Relaxed structures from a DFT study of the reaction NH2* → NH* + H* (ligand's decomposition on a metal; following NH3 → NH2* + H) on bare Cu(111)

They can include metastable forms and reference structures, such as a clean host or a free molecule. Learned potentials proposed many of the starting structures, and made any amorphous part.

A slab (Cu64H2N), relaxed in r2SCAN+rVV10 with the first 32 atoms held:
67
Lattice="10.07 0 0 -5.035 8.7209 0 0 0 20" pbc="T T F"
Cu 0 1.454 6
Cu 2.518 1.454 6
Cu 5.035 1.454 6
Cu 7.553 1.454 6
Cu -1.259 3.634 6
Cu 1.259 3.634 6
Cu 3.776 3.634 6
Cu 6.294 3.634 6
Cu -2.517 5.814 6
Cu 0 5.814 6
Cu 2.517 5.814 6
Cu 5.035 5.814 6
Cu -3.776 7.994 6
Cu -1.259 7.994 6
Cu 1.259 7.994 6
Cu 3.776 7.994 6
Cu 1.259 0.727 8.056
Cu 3.776 0.727 8.056
Cu 6.294 0.727 8.056
Cu 8.811 0.727 8.056
Cu 0 2.907 8.056
Cu 2.517 2.907 8.056
Cu 5.035 2.907 8.056
Cu 7.552 2.907 8.056
Cu -1.259 5.087 8.056
Cu 1.259 5.087 8.056
Cu 3.776 5.087 8.056
Cu 6.294 5.087 8.056
Cu -2.518 7.267 8.056
Cu 0 7.267 8.056
Cu 2.518 7.267 8.056
Cu 5.035 7.267 8.056
Cu 2.507 0.001 10.098
Cu 7.545 0.03 10.136
Cu 10.061 0.002 10.097
Cu 1.249 2.185 10.092
Cu 3.766 2.188 10.088
Cu 6.292 2.187 10.124
Cu 8.79 2.176 10.112
Cu 5.051 4.349 10.137
Cu -0.004 4.366 10.081
Cu 2.514 4.368 10.09
Cu 7.531 4.356 10.112
Cu -1.266 6.541 10.092
Cu 1.257 6.545 10.09
Cu 3.769 6.544 10.09
Cu 6.284 6.543 10.097
Cu -0.004 8.719 10.088
Cu 4.962 1.421 12.08
Cu 0.004 1.452 12.122
Cu 2.493 1.455 12.135
Cu 1.254 3.64 12.13
Cu 3.739 3.636 12.127
Cu -1.213 3.67 12.081
Cu -2.526 5.833 12.121
Cu -0.006 5.822 12.13
Cu 2.508 5.818 12.132
Cu 5.018 5.827 12.133
Cu -3.789 7.997 12.135
Cu -1.278 7.987 12.136
Cu 1.234 7.976 12.125
Cu 3.771 7.988 12.133
Cu 7.549 1.422 12.265
Cu 6.256 3.661 12.266
N 6.909 2.544 13.742
H 6.203 2.139 14.349
H 7.616 2.948 14.348

A slab (Cu64H2N), relaxed in r2SCAN+rVV10 with the first 32 atoms held:
67
Lattice="10.07 0 0 -5.035 8.7209 0 0 0 20" pbc="T T F"
Cu 0 1.454 6
Cu 2.518 1.454 6
Cu 5.035 1.454 6
Cu 7.552 1.454 6
Cu -1.259 3.634 6
Cu 1.259 3.634 6
Cu 3.776 3.634 6
Cu 6.294 3.634 6
Cu -2.518 5.814 6
Cu 0 5.814 6
Cu 2.518 5.814 6
Cu 5.035 5.814 6
Cu -3.776 7.994 6
Cu -1.259 7.994 6
Cu 1.259 7.994 6
Cu 3.776 7.994 6
Cu 1.259 0.727 8.056
Cu 3.776 0.727 8.056
Cu 6.294 0.727 8.056
Cu 8.811 0.727 8.056
Cu 0 2.907 8.056
Cu 2.518 2.907 8.056
Cu 5.035 2.907 8.056
Cu 7.552 2.907 8.056
Cu -1.259 5.087 8.056
Cu 1.259 5.087 8.056
Cu 3.776 5.087 8.056
Cu 6.294 5.087 8.056
Cu -2.518 7.267 8.056
Cu 0 7.267 8.056
Cu 2.518 7.267 8.056
Cu 5.035 7.267 8.056
Cu 2.511 0 10.094
Cu 5.034 0.005 10.092
Cu 7.545 0.003 10.091
Cu 10.06 0.001 10.098
Cu 1.248 2.182 10.099
Cu 3.772 2.178 10.089
Cu 6.287 2.211 10.138
Cu 8.802 2.182 10.098
Cu -0.01 4.365 10.093
Cu 2.507 4.369 10.089
Cu 5.034 4.367 10.127
Cu 7.532 4.356 10.111
Cu -1.262 6.546 10.083
Cu 1.256 6.549 10.092
Cu 3.793 6.529 10.139
Cu 6.273 6.536 10.112
Cu 2.498 1.446 12.137
Cu 5.01 1.436 12.127
Cu 7.547 1.446 12.135
Cu -0.013 1.455 12.137
Cu -1.253 3.631 12.123
Cu 1.235 3.635 12.137
Cu 3.703 3.601 12.082
Cu -2.471 5.849 12.081
Cu -0.004 5.819 12.132
Cu 2.48 5.815 12.129
Cu -3.785 8.013 12.122
Cu -1.264 8.002 12.132
Cu 1.249 7.998 12.133
Cu 3.758 8.006 12.135
Cu 6.293 3.602 12.268
Cu 4.996 5.841 12.269
N 5.676 4.739 13.745
H 6.386 5.15 14.342
H 4.977 4.334 14.36

A slab (Cu64H2N), relaxed in r2SCAN+rVV10 with the first 32 atoms held:
67
Lattice="10.07 0 0 -5.035 8.7209 0 0 0 20" pbc="T T F"
Cu 0 1.454 6
Cu 2.518 1.454 6
Cu 5.035 1.454 6
Cu 7.553 1.454 6
Cu -1.259 3.634 6
Cu 1.259 3.634 6
Cu 3.776 3.634 6
Cu 6.294 3.634 6
Cu -2.517 5.814 6
Cu 0 5.814 6
Cu 2.517 5.814 6
Cu 5.035 5.814 6
Cu -3.776 7.994 6
Cu -1.259 7.994 6
Cu 1.259 7.994 6
Cu 3.776 7.994 6
Cu 1.259 0.727 8.056
Cu 3.776 0.727 8.056
Cu 6.294 0.727 8.056
Cu 8.811 0.727 8.056
Cu 0 2.907 8.056
Cu 2.517 2.907 8.056
Cu 5.035 2.907 8.056
Cu 7.552 2.907 8.056
Cu -1.259 5.087 8.056
Cu 1.259 5.087 8.056
Cu 3.776 5.087 8.056
Cu 6.294 5.087 8.056
Cu -2.518 7.267 8.056
Cu 0 7.267 8.056
Cu 2.518 7.267 8.056
Cu 5.035 7.267 8.056
Cu 2.512 0.008 10.097
Cu 5.031 0.006 10.093
Cu 7.547 0 10.082
Cu 10.06 0.006 10.092
Cu -1.264 2.2 10.111
Cu 1.253 2.188 10.097
Cu 3.77 2.188 10.097
Cu 6.287 2.201 10.112
Cu -0.03 4.351 10.137
Cu 2.511 4.365 10.09
Cu 5.053 4.353 10.138
Cu 7.545 4.358 10.126
Cu -1.259 6.546 10.089
Cu 1.255 6.538 10.091
Cu 3.767 6.539 10.091
Cu 6.281 6.545 10.088
Cu 0.005 1.45 12.122
Cu 7.545 1.395 12.081
Cu 2.51 1.464 12.136
Cu 5.015 1.45 12.121
Cu 1.262 3.642 12.135
Cu 3.757 3.642 12.134
Cu 0.002 5.844 12.127
Cu 2.51 5.82 12.132
Cu 5.015 5.845 12.126
Cu -2.526 5.894 12.08
Cu -3.789 8.014 12.136
Cu -1.262 8.014 12.136
Cu 1.25 7.995 12.132
Cu 3.769 7.994 12.131
Cu -1.233 3.651 12.268
Cu 6.251 3.653 12.267
N 7.543 3.621 13.744
H 7.543 2.802 14.344
H -2.527 4.428 14.359

A slab (Cu64H2N), relaxed in r2SCAN+rVV10 with the first 32 atoms held:
67
Lattice="10.07 0 0 -5.035 8.7209 0 0 0 20" pbc="T T F"
Cu 0 1.454 6
Cu 2.518 1.454 6
Cu 5.035 1.454 6
Cu 7.553 1.454 6
Cu -1.259 3.634 6
Cu 1.259 3.634 6
Cu 3.776 3.634 6
Cu 6.294 3.634 6
Cu -2.517 5.814 6
Cu 0 5.814 6
Cu 2.517 5.814 6
Cu 5.035 5.814 6
Cu -3.776 7.994 6
Cu -1.259 7.994 6
Cu 1.259 7.994 6
Cu 3.776 7.994 6
Cu 1.259 0.727 8.056
Cu 3.776 0.727 8.056
Cu 6.294 0.727 8.056
Cu 8.811 0.727 8.056
Cu 0 2.907 8.056
Cu 2.517 2.907 8.056
Cu 5.035 2.907 8.056
Cu 7.552 2.907 8.056
Cu -1.259 5.087 8.056
Cu 1.259 5.087 8.056
Cu 3.776 5.087 8.056
Cu 6.294 5.087 8.056
Cu -2.518 7.267 8.056
Cu 0 7.267 8.056
Cu 2.518 7.267 8.056
Cu 5.035 7.267 8.056
Cu 2.512 0.003 10.09
Cu 5.043 0.002 10.108
Cu 7.549 0.027 10.105
Cu 10.05 0.002 10.106
Cu 1.25 2.184 10.093
Cu 3.773 2.183 10.094
Cu 6.303 2.181 10.127
Cu 8.792 2.18 10.126
Cu -0.019 4.351 10.117
Cu 2.511 4.371 10.079
Cu 5.043 4.353 10.117
Cu 7.546 4.355 10.108
Cu -1.266 6.539 10.098
Cu 6.291 6.539 10.096
Cu 1.26 6.552 10.093
Cu 3.764 6.553 10.091
Cu 0.039 1.45 12.121
Cu 2.511 1.452 12.135
Cu 4.985 1.45 12.12
Cu 1.279 3.643 12.123
Cu 3.742 3.642 12.123
Cu -2.526 5.84 12.129
Cu 0.012 5.838 12.118
Cu 2.511 5.798 12.127
Cu 5.009 5.838 12.115
Cu -3.784 7.993 12.128
Cu -1.264 7.992 12.129
Cu -1.174 3.682 12.224
Cu 6.194 3.682 12.221
Cu 1.253 7.983 12.17
Cu 3.769 7.98 12.169
Cu 7.55 1.383 12.323
H 2.521 8.579 13.168
N 7.544 3 13.325
H 7.541 3.019 14.34

A slab (Cu64H2N), relaxed in r2SCAN+rVV10 with the first 32 atoms held:
67
Lattice="10.07 0 0 -5.035 8.7209 0 0 0 20" pbc="T T F"
Cu 0 1.454 6
Cu 2.518 1.454 6
Cu 5.035 1.454 6
Cu 7.553 1.454 6
Cu -1.259 3.634 6
Cu 1.259 3.634 6
Cu 3.776 3.634 6
Cu 6.294 3.634 6
Cu -2.517 5.814 6
Cu 0 5.814 6
Cu 2.517 5.814 6
Cu 5.035 5.814 6
Cu -3.776 7.994 6
Cu -1.259 7.994 6
Cu 1.259 7.994 6
Cu 3.776 7.994 6
Cu 1.259 0.727 8.056
Cu 3.776 0.727 8.056
Cu 6.294 0.727 8.056
Cu 8.811 0.727 8.056
Cu 0 2.907 8.056
Cu 2.517 2.907 8.056
Cu 5.035 2.907 8.056
Cu 7.552 2.907 8.056
Cu -1.259 5.087 8.056
Cu 1.259 5.087 8.056
Cu 3.776 5.087 8.056
Cu 6.294 5.087 8.056
Cu -2.518 7.267 8.056
Cu 0 7.267 8.056
Cu 2.518 7.267 8.056
Cu 5.035 7.267 8.056
Cu 2.512 0.004 10.084
Cu 7.548 0.016 10.092
Cu -1.266 2.198 10.106
Cu 1.254 2.18 10.097
Cu 3.771 2.18 10.098
Cu 6.289 2.199 10.107
Cu -2.523 4.379 10.121
Cu -0.014 4.351 10.11
Cu 2.512 4.371 10.088
Cu 5.04 4.352 10.112
Cu -3.767 6.533 10.115
Cu -1.278 6.533 10.114
Cu 1.247 6.543 10.092
Cu 3.778 6.544 10.092
Cu -5.027 8.712 10.107
Cu -0.019 8.712 10.107
Cu 0.011 1.444 12.116
Cu 5.012 1.443 12.118
Cu 7.549 1.432 12.133
Cu 2.511 1.474 12.13
Cu 1.278 3.633 12.124
Cu 3.746 3.633 12.124
Cu 0.037 5.827 12.118
Cu 2.512 5.822 12.131
Cu 4.986 5.829 12.119
Cu 1.251 8.003 12.126
Cu 3.77 8.002 12.126
Cu -1.18 3.602 12.227
Cu 6.205 3.604 12.23
Cu -3.784 8.016 12.17
Cu -1.264 8.013 12.172
Cu -2.528 5.882 12.357
H -2.527 7.423 13.166
N 7.549 4.258 13.357
H 7.551 4.228 14.372

A slab (Cu64H2N), relaxed in r2SCAN+rVV10 with the first 32 atoms held:
67
Lattice="10.07 0 0 -5.035 8.7209 0 0 0 20" pbc="T T F"
Cu 0 1.454 6
Cu 2.518 1.454 6
Cu 5.035 1.454 6
Cu 7.553 1.454 6
Cu -1.259 3.634 6
Cu 1.259 3.634 6
Cu 3.776 3.634 6
Cu 6.294 3.634 6
Cu -2.517 5.814 6
Cu 0 5.814 6
Cu 2.517 5.814 6
Cu 5.035 5.814 6
Cu -3.776 7.994 6
Cu -1.259 7.994 6
Cu 1.259 7.994 6
Cu 3.776 7.994 6
Cu 1.259 0.727 8.056
Cu 3.776 0.727 8.056
Cu 6.294 0.727 8.056
Cu 8.811 0.727 8.056
Cu 0 2.907 8.056
Cu 2.517 2.907 8.056
Cu 5.035 2.907 8.056
Cu 7.552 2.907 8.056
Cu -1.259 5.087 8.056
Cu 1.259 5.087 8.056
Cu 3.776 5.087 8.056
Cu 6.294 5.087 8.056
Cu -2.518 7.267 8.056
Cu 0 7.267 8.056
Cu 2.518 7.267 8.056
Cu 5.035 7.267 8.056
Cu 2.513 0.004 10.098
Cu 5.033 0.007 10.096
Cu 7.541 0.018 10.112
Cu 10.059 0.001 10.098
Cu 1.249 2.186 10.099
Cu 3.776 2.185 10.096
Cu 6.299 2.205 10.13
Cu 8.8 2.183 10.101
Cu -0.012 4.357 10.116
Cu 2.519 4.368 10.082
Cu 5.054 4.352 10.126
Cu 7.551 4.358 10.116
Cu -1.282 6.536 10.119
Cu 1.255 6.542 10.078
Cu 3.782 6.532 10.098
Cu 6.291 6.543 10.083
Cu 0.013 1.444 12.129
Cu 2.511 1.463 12.14
Cu 5.003 1.45 12.123
Cu 1.284 3.647 12.124
Cu 3.749 3.635 12.122
Cu -0.002 5.835 12.123
Cu 2.502 5.817 12.123
Cu -3.787 8.022 12.128
Cu -1.266 8.007 12.136
Cu 1.236 7.968 12.123
Cu 3.766 7.971 12.114
Cu 7.537 1.344 12.214
Cu -1.171 3.678 12.202
Cu 5.004 5.841 12.162
Cu -2.543 5.863 12.181
Cu 6.24 3.685 12.331
H 6.203 5.287 13.153
N 7.65 2.835 13.319
H 7.684 2.861 14.334

A slab (Cu64H2N), relaxed in r2SCAN+rVV10 with the first 32 atoms held:
67
Lattice="10.07 0 0 -5.035 8.7209 0 0 0 20" pbc="T T F"
Cu 0 1.454 6
Cu 2.518 1.454 6
Cu 5.035 1.454 6
Cu 7.552 1.454 6
Cu -1.259 3.634 6
Cu 1.259 3.634 6
Cu 3.776 3.634 6
Cu 6.294 3.634 6
Cu -2.518 5.814 6
Cu 0 5.814 6
Cu 2.518 5.814 6
Cu 5.035 5.814 6
Cu -3.776 7.994 6
Cu -1.259 7.994 6
Cu 1.259 7.994 6
Cu 3.776 7.994 6
Cu 1.259 0.727 8.056
Cu 3.776 0.727 8.056
Cu 6.294 0.727 8.056
Cu 8.811 0.727 8.056
Cu 0 2.907 8.056
Cu 2.518 2.907 8.056
Cu 5.035 2.907 8.056
Cu 7.552 2.907 8.056
Cu -1.259 5.087 8.056
Cu 1.259 5.087 8.056
Cu 3.776 5.087 8.056
Cu 6.294 5.087 8.056
Cu -2.518 7.267 8.056
Cu 0 7.267 8.056
Cu 2.518 7.267 8.056
Cu 5.035 7.267 8.056
Cu 2.512 0.002 10.089
Cu 5.032 0.005 10.091
Cu 7.546 0.02 10.112
Cu 10.061 0.005 10.092
Cu 1.249 2.184 10.092
Cu 3.776 2.194 10.103
Cu 6.295 2.196 10.122
Cu 8.801 2.186 10.102
Cu -0.02 4.357 10.111
Cu 2.523 4.363 10.088
Cu 5.051 4.351 10.1
Cu 7.539 4.351 10.121
Cu -1.265 6.54 10.092
Cu 1.261 6.539 10.078
Cu 3.775 6.532 10.089
Cu 6.281 6.531 10.105
Cu 0.016 1.443 12.124
Cu 5.001 1.423 12.115
Cu 2.508 1.46 12.127
Cu 1.279 3.643 12.111
Cu 0.01 5.837 12.117
Cu 2.493 5.827 12.123
Cu -2.508 5.858 12.116
Cu -3.787 7.998 12.126
Cu -1.27 8 12.13
Cu 1.243 7.973 12.117
Cu 3.778 7.97 12.11
Cu 7.542 1.359 12.212
Cu 3.755 3.647 12.165
Cu -1.181 3.69 12.211
Cu 5.012 5.823 12.164
Cu 6.221 3.674 12.312
H 4.911 4.432 13.16
N 7.623 2.868 13.318
H 7.63 2.863 14.333
